| compound | symmetry | case | method | remark | result |
|---|---|---|---|---|---|
| wet-etch reaction in which aqueous OH⁻ breaks the Si-Si bond of silicon modeled as a SiH(SiH$_3$)$_2$-SiH$_3$ cluster | - | no further explicit waters, etchant at 1 mol/L, associative path | ωB97M-V/SMD//B3LYP-D4 | this method missed its lab check; with so few waters the separated reactants lie too high, so the etchant seems too reactive | electronic energy of the product complex relative to the separated reactants -108.2 kJ/mol |
| hydrolysis of SiF$_3$–OSiH$_3$ (a cluster mimicking SiO$_2$) at the Si–O bond promoted by HF(aq) | - | 3 further explicit waters, etchant at 1 mol/L, associative path | r2SCAN-D4/SMD//B3LYP-D4 | this method missed its lab check; another of the molecules may react from a side branch more easily | Gibbs energy barrier at 25 °C (largest rise from the reactants or any minimum reached first) 35.7 kJ/mol; log10 of the Eyring rate per bond in s⁻¹ (25 °C, 1 mol/L of etchant) 6.5 |
| gas-phase dissociative ionization e⁻ + CuCp(NH3) → Cu(NH3) + Cp⁺ + 2 e⁻ | - | - | CCSD(T)//ωB97X-D3(BJ) | not checked against measurements | thermochemical threshold energy at 0 K 12.04 eV |
| the second intermediate in the aqueous cleavage of the Si-O bond of Si(NH2)2(OH)-OSiH3 (a cluster model of silicon oxynitride) by HF with H3PO4 | - | 3 further explicit waters, etchant at 1 mol/L, its parts already together, associative path; at this point: adduct | ωB97M-V/SMD//B3LYP-D4 | - | Si-O Wiberg bond order (bond to the leaving group) 0.69; intrinsic atomic orbital charge on the central Si 1.91 e; intrinsic atomic orbital charge on the leaving O -1.02 e; Si-F Wiberg bond order (new bond) 0.58 |
| Hf_Mo defect near the amorphous HfO$_2$/1L MoS$_2$ interface | - | 3.0 Å into the monolayer MoS2 from interface 2, at a site bonded to 6 S | HSE06+D3(BJ) | one site in one model | net spin moment (charge state -2) 0.00 μB; length of the Hf atom's shortest bond, to S (charge state -2) 2.467 Å; intrinsic atomic orbital (IAO) charge of the Hf atom (charge state -2) 0.31 e |
| non-crystalline SiO$_2$ carrying 4.1 OH per nm² of surface | - | N atom (in a molecule with no bond to the surface; bonded to 2 H and C; accepting an H bond from O, donating 2 H bonds to O) of intact adsorbed tBuNH2, coverage 0.69 per nm² | PBEsol ΔSCF on r2SCAN+rVV10 geometries | not checked against measurements; one small patch, and a learned potential made the glass; the surface is metastable, as it has a lower form; at best metastable, as a reacted form is lower | core-level N 1s binding-energy shift (relative to N bonded to 2 H and C in gaseous tBuNH2) 0.22 eV |
| alpha-Al2O3 | R-3c | Si on Al's site next to Y on Al's site, charge 0, spin 1/2, about C3 symmetry, nucleus: O with 1 Si at 1.71 Å and 3 Al at 1.90 to 2.11 Å, 1.71 Å from the atom with the most spin, mean of 3 alike | r2SCAN on HSE06 geometries | this charge is never the stable one; the sign means little, as η is near 1 | quadrupole coupling eQVzz/h of ¹⁷O -3.25 MHz |
| C-type (bixbyite) In$_2$O$_3$(111) without adsorbates | - | surface In atom (bonded to 5 O, and to O of the adsorbate; 0.9 Å below the adsorbate-free surface's top heavy atom) beside intact adsorbed EtOH, coverage 0.56 per nm² | HSE06 ΔSCF on r2SCAN+rVV10 geometries | - | core-level In 3d5/2 binding-energy shift (relative to the substrate's own line) -0.08 eV |
| beta-Ga$_2$O$_3$ | C2/m, no. 12 | As$_{\mathrm{Ga}}$, charge +1, spin 1/2, on the Ga site with 4 O at a mean 1.84 Å, about Cs symmetry, nucleus: Ga with 6 O at 1.93 to 2.07 Å, 3.35 Å from the atom with the most spin, mean of 2 alike | PBEsol on HSE06 geometries | this charge is never the stable one; the isotropic part lacks core polarization | isotropic ⁶⁹Ga hyperfine coupling a 59.1 MHz; axial ⁶⁹Ga hyperfine coupling b (A∥ = a + 2b) 2.75 MHz |
| third intermediate in the aqueous cleavage of the Si-Si bond of SiF3-SiH2PH2 (a cluster model of phosphorus-doped silicon) by HF2⁻ | - | 3 further explicit waters, etchant at 1 mol/L, associative path; at this point: with the bond broken and a new group on the center | B3LYP-D4/C-PCM | - | Si-Si distance (bond to the leaving group) 4.571 Å |
| unsupported 10-cation-layer slab model of the rutile (P42/mnm) GeO$_2$ (001) surface | - | 2×2 cell, with 4 HF taken up on each face per 78 Å² cell | r2SCAN+rVV10 | not checked against measurements | mean cation Bader charge in cation layer 1 (counted from the surface, mean of both faces) 2.54 e; mean cation Bader charge in cation layer 2 (counted from the surface, mean of both faces) 2.61 e; mean cation Bader charge in cation layer 3 (counted from the surface, mean of both faces) 2.59 e; mean cation Bader charge in cation layer 4 (counted from the surface, mean of both faces) 2.59 e; mean cation Bader charge in cation layer 5 (counted from the surface, mean of both faces) 2.59 e |
| monoclinic ZrO$_2$ | P2$_1$/c, no. 14 | Sc$_{\mathrm{Zr}}$–Cl$_{\mathrm{O}}$, charge -1, spin 1/2, on the O site with 3 Zr at a mean 2.09 Å, about C1 symmetry, nucleus: Zr with 7 O at 2.07 to 2.28 Å, 3.14 Å from the atom with the most spin | DD-PBE0 on HSE06 geometries | hardly checked against measurements for such a metal; much of the isotropic part may be the PAW potential's error; the isotropic part is numerically unsure by about 3 MHz; the orbital term is left out, and may be large; the isotropic part lacks core polarization | isotropic ⁹¹Zr hyperfine coupling a 30.5 MHz |
| reaction between surface-bound AlF and H that leaves Al and HF adsorbed on the (100) plane of rhodium | - | - | r2SCAN+rVV10//rev-vdW-DF2 | this method puts whole depositions too far uphill | reaction energy (each species adsorbed separately) 2.27 eV |
| α-Ga$_2$O$_3$ (R-3c) doped with F on 4.17% of the O sites (2.6×10²¹ cm⁻³) | - | periodic array of neutral dopants, at the undoped r2SCAN lattice, no spin-orbit coupling | r²SCAN | the same calculation in HSE06 missed its lab check | optical effective mass (undoped host with as many electrons in rigid bands) 0.538 m_e; unscreened plasma energy (undoped host with as many electrons in rigid bands) 2.58 eV |
| AlI$_3$* → AlI$_2$* + I* on Cl-precovered Al/Ni-terminated NiAl(110) (7.5 Cl/nm²) | - | 0.94 nm² cell | harmonic transition-state theory on optB88-vdW//rev-vdW-DF2 | the same calculation in rev-vdW-DF2 missed its lab check on clean surfaces' barriers; the saddle has no imaginary mode on a rigid slab; any barrier to entering the layer is left out; may be too fast, as any rise to the separated fragments isn't counted | log10 of the reaction probability per collision from the gas (300 °C, if the layer doesn't block it) 0.0 |
| LaAlO$_3$ in the amorphous state | - | one H2O molecule | r2SCAN on r2SCAN+rVV10 geometries | not checked against measurements; a learned potential made the glass; for the intact gas, which may also react with the glass; in some cells a lower site may be missing, or a structure isn't fully relaxed | solution energy at the lowest site (from the free gas, negative if bound, median over 5 cells) -0.81 eV |